fluorinated monoclinic HfO2(001), with 7.6 bridging F per nm², surface Hf atom (bonded to 4 O and 2 F, and to N of the adsorbate; 1.0 Å below the adsorbate-free surface's top heavy atom) beside intact adsorbed aniline, coverage 0.95 per nm² by HSE06 ΔSCF on r²SCAN+rVV10 geometries (remark: its lab check passed, but had no case like this; one of several forms of this termination; the surface is metastable, as it has a lower form; its calibration, in a metal, may not carry over; less sure for a transition metal in a compound) => Hf 4f7/2 binding energy (referenced to the vacuum level of the adsorbate-free surface, calibrated to one measured line) 22.55 eV
clean β-Ga2O3(010) surface, Hf atom (in C6H18HfN3; bonded to 3 N, and to 2 O of the surface) of the adsorbed product of the step Hf(NMe2)4 → Hf(NMe2)3* + NMe2*, 0.73 nm⁻² coverage by PBEsol ΔSCF on r²SCAN+rVV10 geometries (remark: its lab check passed, but had no case like this; the surface is metastable, as it has a lower form; its calibration, in a metal, may not carry over; the product may have lower forms; less sure for a transition metal in a compound) => Hf 4f7/2 binding energy (referenced to the vacuum level of the adsorbate-free surface, calibrated to one measured line) 21.60 eV